rhombohedral BaBiO3, Mn-for-Bi substitution (site 2 of 2), 1 out of 6
functional: r2SCAN+rVV10
remark: doubtful: it includes the strain energy of another functional's geometry
substitutional energy: -2.37 eV

intermetallic RuNiCu in P3m1, Ag-for-Ru substitution, 1 out of 9
functional: SevenNet-l3i5 (machine-learned potential)
substitutional energy: 1.17 eV